Simulation summary

[PBEsol ΔSCF on r2SCAN+rVV10 geometries] hydroxyl-covered monoclinic ZrO₂(-111) with a bridging OH density of 4.5 × 10¹⁴ cm⁻², surface Zr atom (bonded to 6 O, and to N of the adsorbate; 1.6 Å below the adsorbate-free surface's top heavy atom) beside intact adsorbed SiH2(NHtBu)2, coverage 0.75 per nm² (remark: its lab check passed, but had no case like this; a bond of the surface opens; less sure for a transition metal in a compound): Zr 3d5/2 BE shift from the substrate signal = -0.17 eV